## MgLaCuZn in F-43m, #216
DFT (PBEsol) results
formation energy: -0.21 eV per atom

## Ca2Ir2GaAl in C2/c, #15, Ru replacing Ir, 1 out of 8
DFT (r2SCAN) results
ΔE_sub: 1.32 eV

## Pt6Ni5Si in Cmmm, (010) surface, 5.8 Å film
DFT (r2SCAN) results
surface formation energy: 2.25 J m⁻²

## RuPdGeSi (010) surface in Pmn2_1, #31, 11.3 Å slab
DFT (r2SCAN) results
remark: doubtful
workfunction: 4.78 eV

## Ba2SrGa in P4/mmm, #123, La replacing Ba, 1 out of 16
hybrid DFT (HSE06) results
DOS near EF (about ±0.4 eV): 0.789 states/eV per atom

## ZrCuGaSe3 (110) surface in Cmcm, #63, 10.8 Å slab
DFT (r2SCAN) results
valence band maximum below the vacuum level: 5.18 eV

## CoNi2InSb in P-6m2, #187, neutral vacancy on the Sb sublattice, 30-atom cell, chemical potentials of the pure elements
PET-OMat-S (machine-learned potential) results
formation enthalpy: 1.85 eV

## Pd2SnP in Pnma
r²SCAN+SOC results
DOS near EF (about ±0.4 eV): 0.287 states/eV per atom

## Y4N3 in I4/mmm, (100) surface, 7.3 Å film
DFT (PBEsol) results
surface formation energy: 1.09 J m⁻²

## MgCdSSe in P4/mmm, #123
hybrid DFT (HSE06) results
formation energy: -1.02 eV per atom

## lithium ozonide (100) surface in Imm2, #44, 4.1 Å slab
DFT (PBEsol) results
surface formation energy: 0.35 J m⁻²

## Sr3Pd2Sn3 in C2/m, (010) surface, 4.7 Å film
DFT (r2SCAN) results
surface formation energy: 0.93 J m⁻²

## MgLaCu2Al in I-4m2, (100) surface, 6.2 Å film
TM results
workfunction: 3.49 eV

## Pb5Se2Te3 (100) surface in Immm, #71, 8.9 Å slab
HISS results
remark: doubtful: the cells may differ in a second way, such as a distortion that only some of them made, so their differences needn't come from the stated change
valence band maximum below the vacuum level: 5.10 eV

## Sc3InN4 in Pmmn, (001) surface, 12.7 Å film
DFT (LDA) results
conduction band minimum below the vacuum level: 4.54 eV

## La5ZnPb3 in P6_3/mcm, #193
hybrid DFT (HSE06) results
DOS near EF (about ±0.4 eV): 0.852 states/eV per atom